At the r²SCAN level, the (001) surface of FeNi2Ge3 (Pnma) shows a surface energy of 1.6 J/m2. According to derived from DFT (r2SCAN), Ba7SrTi8O24 (I4mm, tetragonal) has a band gap of the r2SCAN run from which G0W0 starts of 2.28 eV.